Simulation summary

When HfOZr (P3m1) is calculated with r2SCAN, the shear modulus of elasticity is 104 GPa and the Young modulus is 263 GPa. In the lab, B2Mo (phase not stated) shows a Young's modulus of 569 GPa. We ran r2SCAN+rVV10 on β-B2Mo and found that its shear modulus of elasticity is 240 GPa and its Young modulus is 574 GPa. We ran r2SCAN on AlPSZn (R3m) and found that its shear modulus of elasticity is 44 GPa and its Young modulus is 112 GPa. When CuInSTe (I2_12_12_1) is calculated with r2SCAN, the shear modulus of elasticity is 23 GPa and the Young modulus is 62 GPa. We ran r2SCAN on Tb2CoAl4Ge2 (I4/mmm) and found that its shear modulus of elasticity is 74 GPa and its Young modulus is 178 GPa. We ran PBEsol on La6PdRh3 (P2_1/m) and found that its shear modulus of elasticity is 13 GPa and its Young modulus is 35 GPa. When Ir3La6Te (P2_1/m) is calculated with r2SCAN+rVV10, the shear modulus of elasticity is 16 GPa and the Young modulus is 44 GPa. We ran r2SCAN+U on NbO8V3 (Cm) and found that its shear modulus of elasticity is 56 GPa and its Young modulus is 151 GPa. When Cd2CuInSe4 (Cm) is calculated with r2SCAN+rVV10, the shear modulus of elasticity is 17 GPa and the Young modulus is 47 GPa. When Bi2ILuO4 (P4/mmm) is calculated with r2SCAN, the shear modulus of elasticity is 43 GPa and the Young modulus is 108 GPa. We ran r2SCAN on As3InSr3 (Cmce) and found that its shear modulus of elasticity is 19 GPa and its Young modulus is 50 GPa. When Ga2Hg5Se8 (I-4m2) is calculated with r2SCAN+rVV10, the shear modulus of elasticity is 16 GPa and the Young modulus is 42 GPa.